PtAu$_4$ in Immm, orthorhombic | LDA (VWN) | density of states within about 0.2 eV of the Fermi level 0.382 states/eV per atom